First-principles data

Q: What does PET-OMAD-S (machine-learned potential) give for a two-dimensional structure of Mg2Zn2Br7Cl?
A: The mixing energy relative to isostructural MgZnBr4 and MgZnCl4 sheets is 4.599 meV per atom.

Q: What does HSE03 give for a two-dimensional structure of MgZnBrCl3 (remark: doubtful: it includes the strain energy of another functional's geometry)?
A: The mixing energy relative to isostructural MgZnBr4 and MgZnCl4 sheets is -1.551 meV per atom.